Formula & Space group & System & Method & Result \\
\hline
NaAlS2 & R-3m & on the lattice of AgAlS2 & PBEsol+U & computed E$_{g}$^dir 1.806 eV \\
FePt4Pd & P4/mmm & spins up-up-down & r²SCAN-L & computed bandgap energy 0.0 eV \\